DFT results

[DFT-r2SCAN] Sc2In2N [R-3m, #166]: volume = 19.0 Å³/atom